First-principles data

formula & case & theory & remark & quadrupole coupling C_Q of ⁷¹Ga [MHz] & field-gradient asymmetry η \\
\hline
non-crystalline In-Ga oxide of metal composition In:Ga = 1:2 & Ga atom (bonded to 4 O; 3.90 Å from the defect) at interstitial H (charge +1; as a hydroxyl; nearest metals Ga at 2.4 Å, In at 2.8 Å, Ga at 2.8 Å, In at 3.0 Å and Ga at 3.1 Å) & r2SCAN meta-GGA & such values missed their lab check; a learned potential made the glass & 17.7 & 0.78 \\